DFT results

AlZnCa₄ in P4/mmm, #123 / LDA / electronic DOS in a window of about ±0.4 eV centered on the Fermi energy: 0.758 states/eV per atom
InPdPtY in F-43m, #216, (110) slab, 9.5 Å film / r2SCAN / mean nearest-neighbour distance: 2.807 Å / separation of the film's two opposite outermost atomic planes: 7.405 Å / minimum interatomic distance: 2.783 Å